Simulation summary

According to hybrid DFT (HSE06), a nickel dopant on a niobium site (Ni_Nb) in rhombohedral perovskite KNbO3 (x_Ni = 25%) (remark: doubtful) has a net spin moment of the cell of 0.500 μB and a largest spin moment on one atom of 0.049 μB.
At the hybrid DFT (HSE06) level, a slab model of the (100) surface of CaMg2Cu4 (thickness ≈ 8 Å, indices referred to the ordered cell, Ni substituted for the outermost Cu) shows a work function of 3.84 eV.
According to r2SCAN+rVV10, a molybdenum dopant on a cobalt site (Mo_Co) in Ta2Co (space group I4/mcm) (1 in every 8 substituted) has a density of states within about 0.4 eV of the Fermi level of 0.924 states/eV per atom.
According to DFT (PBEsol), Se (110) (space group Cmcm) (film 8.7 angstroms in thickness) (remark: doubtful) has a work function of 4.78 eV. When Se (grey, P3121) is measured, the work function is 5.9 eV.
At the DFT (r2SCAN) level, a neutral Al-on-Y antisite in YPdGa2Al4 (space group P4/mmm) (32-atom cell) shows a mean outward shift of the defect site's first shell of neighbours of -0.021 Å and a largest shift of a host atom of 0.050 Å.
According to DFT (r2SCAN), TiSiO4 (space group P63mc) (remark: doubtful: the cell and its end members may not have kept one structure) has an energy of mixing from SiO2 and TiO2 in the P63/mmc structure of 4.906 meV/atom.
According to PET-OMat-S (machine-learned potential), FeCo2Ni2 (space group I4mm) (remark: without LO-TO splitting) has a top optical phonon of 279 cm-1.
At the HISS level, wolframite-type FeMoO4 (001) (film 4.9 angstroms in thickness) shows a net moment of 0.67 μB/atom.
According to DFT (PBEsol), MgZn3Se3Te (11-20) (space group P3m1) (film 8.2 angstroms in thickness) has a surface energy of 0.33 J/m2.
At the r2SCAN+SOC level, BaAuGa (space group P213) (remark: doubtful: it includes the strain energy of another functional's geometry) shows an energy of formation of -0.76 eV/atom.
At the DFT (PBEsol) level, Sn2Te5 (space group C2/m) (remark: without LO-TO splitting) shows a top optical phonon of 167 cm-1.
At the DFT (LDA) level, RbK5As2 (11-20) (space group P3m1) (film 14.4 angstroms in thickness) (remark: doubtful: it includes the strain energy of another functional's geometry) shows a surface energy of 0.30 J/m2.